First-principles data

| crystal | symmetry | theory | modulus of rigidity [GPa] | modulus of elasticity [GPa] |
|---|---|---|---|---|
| Be1 C3 Mg2 N6 | Pc | r²SCAN+rVV10 | 33 | 89 |
| Li1 Mn1 O4 V1 | Pnma | r²SCAN+U+rVV10 | 38.5 | 100 |
| Fe2 O5 Pb2 | Pbcn | DFT-r2SCAN | 11 | 24 |
| La2NiO4 | Cmce | r²SCAN+U | 70 | 181 |